DFT results

- SrNi3(CO3)4 (R32), evaluated at temperature T = 300 K: r2SCAN+U κ_L 2.7 W/(m·K), isotope-pure lattice thermal conductivity (LTC) 2.7 W/(m·K), phonon thermal conductivity for a grain size of 100 nm 2.4 W/(m·K), thermal diffusivity α (lattice only) 1.1 mm²/s, C_V per unit volume 2.51 MJ/(m³ K), heat-capacity-weighted anharmonic linewidth (% of frequency) 2.4
- Sc2GeBr2 (R-3m), evaluated at temperature T = 600 K: r2SCAN+rVV10 a-axis lattice thermal conductivity 4.3 W/(m·K), κ_L,b 4.3 W/(m·K), lattice thermal conductivity along the c axis 0.52 W/(m·K)
- Rb2S2 (Immm), at 300 K: r2SCAN+rVV10 κ_L 2.3 W/(m·K), isotope-pure lattice thermal conductivity (LTC) 2.3 W/(m·K), phonon thermal conductivity for a grain size of 100 nm 1.7 W/(m·K), thermal diffusivity α (lattice only) 2.2 mm²/s, C_V per unit volume 1.08 MJ/(m³ K), heat-capacity-weighted anharmonic linewidth (% of frequency) 7.3
- Tb2GeB2O8 (Pbcn), evaluated at temperature T = 300 K: r2SCAN meta-GGA κ_L 6.0 W/(m·K), isotope-pure lattice thermal conductivity (LTC) 6.1 W/(m·K), phonon thermal conductivity for a grain size of 100 nm 3.8 W/(m·K), thermal diffusivity α (lattice only) 2.4 mm²/s, C_V per unit volume 2.53 MJ/(m³ K), heat-capacity-weighted anharmonic linewidth (% of frequency) 1.1
- Sr3Al2As4 (C2/c), evaluated at temperature T = 300 K: r2SCAN+rVV10 a-axis lattice thermal conductivity 2.1 W/(m·K), κ_L,b 2.2 W/(m·K), lattice thermal conductivity along the c axis 1.7 W/(m·K)
- double perovskite Sr2ScTaO6 (P2_1/c), evaluated at temperature T = 600 K: r2SCAN meta-GGA κ_L 2.0 W/(m·K), isotope-pure lattice thermal conductivity (LTC) 2.0 W/(m·K), phonon thermal conductivity for a grain size of 100 nm 1.8 W/(m·K), thermal diffusivity α (lattice only) 0.68 mm²/s, C_V per unit volume 2.97 MJ/(m³ K), heat-capacity-weighted anharmonic linewidth (% of frequency) 6.6
- Ba2Pt3O8 (R-3m), evaluated at temperature T = 300 K: r2SCAN meta-GGA a-axis lattice thermal conductivity 14 W/(m·K), κ_L,b 14 W/(m·K), lattice thermal conductivity along the c axis 8.5 W/(m·K)
- RbCr5S8 (C2/m), evaluated at temperature T = 300 K: r2SCAN meta-GGA κ_L 5.9 W/(m·K), isotope-pure lattice thermal conductivity (LTC) 6.0 W/(m·K), phonon thermal conductivity for a grain size of 100 nm 4.3 W/(m·K), thermal diffusivity α (lattice only) 3.0 mm²/s, C_V per unit volume 1.94 MJ/(m³ K), heat-capacity-weighted anharmonic linewidth (% of frequency) 1.0